DFT results

* Ti2Bi5Se12 (C2/m): DFT (PBEsol) density of states within about 0.4 eV of the Fermi level 0.344 states/eV per atom, shear modulus (Hill average) 15.81 GPa, Young's modulus (Hill average) 42.37 GPa, Poisson's ratio (Hill average) 0.340, longitudinal speed of sound in a polycrystal 3.077 km/s, transverse speed of sound in a polycrystal 1.516 km/s
* tetragonal Ru3Ga (I4/mmm): DFT-LDA density of states within about 0.2 eV of the Fermi level 1.135 states/eV per atom, mean Fermi velocity 3.606 10⁵ m/s
* orthorhombic MgZnSeTe (I2_12_12_1), external pressure of 8 GPa: HSE06 hybrid DFT calculated smallest direct gap 2.581 eV
* AuPt2 (C2/m): HSE06 hybrid DFT calculated band gap 0.00 eV
* trigonal NiNbTe (P3m1), using the NiSbTe cell parameters: rVV10 (remark: without LO-TO splitting) top optical phonon 230 cm-1
* orthorhombic GaAlAsSb (Pmm2), external pressure of 4.5 GPa: r2SCAN meta-GGA lattice constant a 4.103 Å, lattice constant b 4.100 Å, lattice constant c 5.796 Å, density 4.997 g/cm³, mean distance to the nearest neighbour 2.477 Å, shortest distance from As to its first shell of neighbours 2.442 Å
* NbAs (I41md), +3.6% shear strain between [100] and [001]: DFT (PBEsol) lowest optical phonon at the zone centre (negative if imaginary) 149.5 cm⁻¹
* AgSn2 (Fm-3m): r2SCAN meta-GGA density 7.503 g/cm³, mean distance to the nearest neighbour 2.917 Å, lattice constant a 6.736 Å, mean distance from the Ag site to its 8 nearest neighbours 2.917 Å